zinc-blende GeSi (F$\bar{4}$3m), chromium interstitial (Cr$_\text{i}$), ordered approximant, q = +1 defect with 5 unpaired e⁻ by HSE06 => chromium–silicon distance for the 4 closest silicon neighbors 2.51 Å, stretching force constant between chromium and each of its 4 nearest silicon atoms 4.2 eV/Å², chromium–germanium distance for the 6 closest germanium neighbors 2.81 Å, stretching force constant between chromium and each of its 6 nearest germanium atoms 1.5 eV/Å²